Computed values

At the PBE level, trigonal Ru3IrCo3 (No. 156) (-3% axial strain in the [0001] direction) shows a magnetization M of 0.6 μ_B/atom.

At the LDA level, tetragonal ordered BaHf0.5Zr0.5O3 (No. 123) (under 4.5 GPa) shows a CBM effective mass of 0.46 m₀.